[r2SCAN] Y₆UO₁₂ (space group R3̄, no. 148), neutral lithium interstitial (Liᵢ), vs. pure elements, 38 atoms/cell: formation energy E_f = -1.55 eV
[HSE06] Mg₄Pt₅Al (space group P4/mmm, no. 123), neutral platinum-on-magnesium antisite (Pt_{Mg}) (site 1 of 2), vs. pure elements, 40 atoms/cell (remark: doubtful: it includes the strain energy of another functional's geometry): formation energy E_f = 1.55 eV
[r2SCAN] HfTi₂Ga₂ (space group P4/mbm, no. 127): electronic DOS in a window of about ±0.2 eV centered on the Fermi energy = 0.936 states/eV per atom
[HSE06] Hf₄Ru₃Ir, (100) film, ~11 Å thick ({110} of the parent cubic lattice): electronic DOS in a window of about ±0.2 eV centered on the Fermi energy = 0.367 states/eV per atom
[HSE06] Pd3Bi (space group Pmma), (100) surface, 21.1 Å film (remark: doubtful: it includes the strain energy of another functional's geometry): surface energy σ = 0.91 J m⁻²
[r2SCAN] FePtPdNi(100) surface (space group I4̄m2, no. 119), d_slab = 5.7 Å: net magnetization = 1.26 μ_B/atom
[MACE-MPA-0 (machine-learned potential)] AgMnTiS₄ (space group Imma, no. 74), indium substitutional on titanium (In_{Ti}), on 1 of 4 sublattice sites: substitution energy E_sub = 2.39 eV
[r2SCAN+D3(BJ)-ATM] MoRh₇ (space group Fm3̄m, no. 225), neutral carbon interstitial (Cᵢ), 32-atom simulation cell, Rh-rich chemical potentials: formation energy E_f = 1.03 eV